Computed values

| Compound | System | Method | Remark | ¹⁷O quadrupole coupling constant (C_Q) [MHz] | EFG asymmetry parameter η |
|---|---|---|---|---|---|
| amorphous InGaZnO4 | O atom (bonded to 1 In and 2 Ga; to 1 In, 2 Ga and 1 Zn without the defect; 3.97 Å from the defect) at interstitial H (charge -1; as a hydroxyl; nearest metals Ga at 2.2 Å, Zn at 2.4 Å, Ga at 2.4 Å, In at 2.9 Å and Ga at 3.0 Å) | r2SCAN | such values missed their lab check; a learned potential made the glass; metals trap two of the electrons, and in HSE06 such forms are almost never as stable as charge +1; includes a lasting rearrangement of the glass | 5.23 | 0.52 |